MACE-MPA-0 (machine-learned potential) gives VTaLi2O6 [No. 83] a V/N of 10.9 A^3/atom.
PET-MAD-S 1.6 (machine-learned potential) predicts that Al3NiRu2 [No. 47] has a V/N of 12.8 A^3/atom.
DFT-LDA predicts that ordered GaP0.25As0.5Sb0.25 [No. 25] (remark: doubtful: it includes the strain energy of another functional's geometry) has a ΔE_f of -0.26 eV/atom.
r²SCAN predicts that ZrAl2SrO6 [No. 121] has a ΔE_f of -3.30 eV/atom.
GGA-PBE gives Ga5Sb4Bi [No. 119] a frequency of the lowest Γ-point optical mode (negative values denote imaginary frequencies) of 34.65 1/cm.
rigid-ion Morse (force field) predicts that Mg3Zn5O8 [P3m1] (+1.5% shear strain between [11-20] and [0001]) has a strain energy per atom of 0.341 meV per atom and a shear stress of 0.617 GPa.
GGA-PBE predicts that HfTa [Cmmm] has a DOS near E_F (about ±0.2 eV) of 1.596 states/eV per atom and a ⟨v_F⟩ of 4.254 10⁵ m/s.
GGA-PBEsol gives ordered Hf0.5Zr0.5S2 [No. 164] (-1.5% [1-100] uniaxial strain) a hole effective mass m_h* harmonically averaged over directions of 0.609 mₑ.